Q: What does r2SCAN with semicore states give for an O atom (bonded to 3 In at 2.09 to 2.17 Å) in amorphous In-Ga-Zn oxide (In:Ga:Zn = 3:2:1) (defect-free, quenched sample 1) (remark: such values missed their lab check; a learned potential made the glass)?
A: The quadrupole coupling C_Q of ¹⁷O is 3.46 MHz.

Q: What does r2SCAN+rVV10 give for Pca2₁ ZrO2 with 6.25% Nd on cation sites, compensated by vacancies on 1.56% of O sites (cell and ions relaxed to zero stress, single Zr30Nd2O63 SQS cell)?
A: The mean Bader charge of Nd is 2.20 e, the mean Bader charge of Zr is 2.69 e and the mean Bader charge of O is -1.35 e.

Task: estimate the scalar-relativistic CCSD(T) result for an isolated pair of neutral H and Te atoms (lowest electronic state found, head-on collision, by centre-of-mass energy) (remark: not checked against measurements).
Answer: distance of closest approach (at 1000 eV) 0.2062 Å and distance of closest approach (at 3000 eV) 0.1101 Å

Task: estimate the r2SCAN result for an In atom (neighbours O at 2.04, 2.04, 2.05 and 2.06 Å; H at 2.10 Å; nearest metal Zn at 3.10 Å; 2.1 Å from the defect) at interstitial H (charge 0; as H on metal; nearest metals Zn at 1.7 Å, In at 2.1 Å, In at 3.0 Å, In at 3.1 Å and In at 3.2 Å) in a-InZnO (In:Zn = 5:1) (remark: a learned potential made the glass; the structure isn't a minimum in HSE06; this form is never the stable one in HSE06).
Answer: net s spin on the atom (in its PAW sphere) -0.007 electrons, net p spin on the atom (in its PAW sphere) -0.006 electrons and net d spin on the atom (in its PAW sphere) 0.008 electrons

Task: estimate the ωB97M-V//r2SCAN+rVV10 result for HCOOH adsorbed on Si0.5Ge0.5(100)-(2×1), with one H on each dimer atom (coverage 0.82 per nm², reacted: CH3O2 (with H from the surface, on Si)) (remark: not checked against measurements; one random arrangement of the alloy; other products may be lower).
Answer: reactive adsorption energy from the gas (negative if exothermic) -1.11 eV

Task: estimate the r2SCAN ΔSCF on r2SCAN+rVV10 geometries result for an O atom (bonded to C and Al; accepting 2 H bonds from N) of intact adsorbed AlMe2(OiPr) on a-Si3N4 surface at coverages of 4.3 nm⁻² for NH2 and 4.3 nm⁻² for NH (θ = 0.86 nm⁻²) (remark: its lab check passed, but had no case like this; one small patch, and a learned potential made the glass; the surface is metastable, as it has a lower form).
Answer: core-level O 1s binding energy (from the vacuum level of the adsorbate-free surface, calibrated to one measured line) 534.72 eV

Q: What does r2SCAN+rVV10 give for a C atom (bonded to 3 H and Hf; one of 2 alike) of gaseous bis(cyclopentadienyl)dimethylhafnium (HfCp2Me2) (isolated, in vacuum)?
A: The shortest bond length C-H is 1.09 Å, the longest bond length C-H is 1.10 Å and the bond length C-Hf is 2.24 Å.

Task: estimate the r2SCAN result for Au on Ti's site in amorphous TiSi (mean over sites) (remark: not checked against measurements; a learned potential made the glass; some hops differ from the host atom's; only 1 site gave a value; sites were chosen for an easy hop of the host's atom).
Answer: binding energy to a neighbouring Ti vacancy (positive if they attract) 0.59 eV and activation energy of the vacancy hop relative to Ti's own (barrier difference less binding) -1.00 eV

Q: What does HSE06//r2SCAN+rVV10 give for hydroxylated β-Ga2O3(010), with 5.8 terminal OH and 5.8 bridging OH per nm², after adsorbing 0.7 HCl per nm² (1.37 nm² cell)?
A: The shift of the vacuum level from the unmodified surface (against the potential deep in the slab) is 0.29 eV.

Task: estimate the harmonic transition-state theory on rev-vdW-DF2 result for the SiF2I* → SiF2* + I* step on the Si-terminated PtSi(011) slab (axes b < a < c) (remark: this method missed its lab check on barriers).
Answer: log10 of the forward rate constant in s⁻¹ (200 °C) 12.0, log10 of the forward rate constant in s⁻¹ (300 °C) 12.1, log10 of the forward rate constant in s⁻¹ (400 °C) 12.2 and log10 of the backward rate constant in s⁻¹ (300 °C, per site at unit coverages) 8.2

Task: estimate the HSE06 on r2SCAN geometries result for an O atom (bonded to 3 In and 1 Zn; 3.35 Å from the defect) at interstitial H (charge -1; as a hydroxyl; nearest metals In at 2.7 Å, In at 2.8 Å, In at 2.8 Å, Ga at 2.8 Å and Ga at 2.9 Å) in low-density amorphous InGaZnO4 (4.75 g/cm³) (remark: such values missed their lab check; a learned potential made the glass; it may ionize in a larger cell; metals trap two of the electrons, and in HSE06 such forms are almost never as stable as charge +1; includes a lasting rearrangement of the glass; the sign means little, as η is near 1).
Answer: quadrupole coupling C_Q of ¹⁷O -1.73 MHz

Q: What does CCSD(T)//ωB97X-D3(BJ) give for the gas-phase dissociative electron attachment e⁻ + AlMe3(PH3) → AlMe2(PH3) + CH3⁻ (remark: not checked against measurements)?
A: The thermochemical threshold energy at 0 K is 3.49 eV.